LuPa₃N₄ (P4/nmm, tetragonal), (112) face
functional: DFT-PBEsol
surface energy: 2.04 J/m2

ZnGe(BO3)2 (R-3), (10-17) surface
functional: DFT-r2SCAN
surface energy: 0.91 J/m2

Al₂Ti₄N₃ (P3̄m1, trigonal), (011̄2) face
functional: DFT-r2SCAN
surface energy: 1.58 J/m2

K₃Hf₄Ti₈N₁₆ (R3m, rhombohedral), (0001) face
functional: DFT-r2SCAN
surface energy: 0.53 J/m2

Li₄Sc₃Zr₇Ir₈Cu₃Sn₆Sb₄ (Pm, monoclinic), (011) face
functional: DFT-r2SCAN
remark: may be polar
surface energy: 1.70 J/m2

Y₂Ni₄Ga₃ (Cmce, orthorhombic), (111) face, ISPIN = 1
functional: DFT-r2SCAN
surface energy: 1.45 J/m2

Cu₃Sn (P6₃/mmc, hexagonal), (112̄0) face
functional: r²SCAN+rVV10
surface energy: 1.37 J/m2

Cu7Ta2Nb3VO18 (C2/m), (113) surface
functional: DFT-r2SCAN
surface energy: 0.69 J/m2

K₃Ni₂TaO₆ (C2/m, monoclinic), (110) face
functional: r²SCAN+U
surface energy: 0.60 J/m2

Cu2SiSe3 (Cc), (010) surface
functional: r²SCAN+rVV10
surface energy: 0.54 J/m2

HfMnSi (Pnma, orthorhombic), (112) face
functional: DFT-r2SCAN
surface energy: 2.08 J/m2

Cs₂NiPt₃Ge₄ (P1, triclinic), (010) face, ISPIN = 1
functional: DFT-r2SCAN
surface energy: 0.32 J/m2

Fe15Rh8B6 (Fm-3m), (110) surface
functional: DFT-r2SCAN
surface energy: 2.39 J/m2

ordered Ga₀.₇₅Al₀.₂₅P (P4̄3m, cubic), (110) face
functional: DFT-r2SCAN
surface energy: 0.95 J/m2

Ba3SrC6 (P21), (210) surface
functional: r²SCAN+rVV10
surface energy: 0.62 J/m2

BaSrAlTaO₆ (P6₃/mmc, hexagonal), (101̄2) face
functional: DFT-r2SCAN
surface energy: 1.58 J/m2